Calculated properties

Calculations on a 2-atom Mn cluster on Si(111), with one CH3 on each top Si atom (lowest flat-lying form) with r2SCAN+rVV10 (remark: may include a change of the surface itself; an atom lies within the surface; the flat form isn't level) yield a smallest Mn-Mn separation within the cluster of 2.63 Å, a min. distance to a surface hydrogen atom of 1.92 Å, a cluster net charge from Bader analysis of 0.64 e, a cluster-projected net spin moment, Hirshfeld scheme of 0.5 μB and a cluster–substrate binding energy excluding the relaxation of the detached cluster (positive = bound) of 0.93 eV.